Computed values

wurtzite gallium mononitride (P6₃mc, hexagonal), beryllium incorporated on the gallium sublattice next to scandium incorporated on the gallium sublattice (Be(Ga)–Sc(Ga)), overall spin moment 1 μB when the defect charge is 0, 0 μB when it is -1 by HSE => mass-weighted displacement ΔQ between the charge states (0/-1) 2.84 amu^½ Å, largest displacement of an atom between the charge states (0/-1) 0.43 Å